Computed values

formula  method  height of Ga above the clean surface's top atoms [Å]  displacement of Ga from the lattice site [Å]  distance from Ga to the nearest Ru [Å]  Bader charge of Ga [e]  largest displacement of a host atom [Å]
substitutional Ga impurity at a lattice site 4.6 Å beneath the (10-10) surface of Ru  rev-vdW-DF2  -4.60  0.01  2.67  0.41  0.04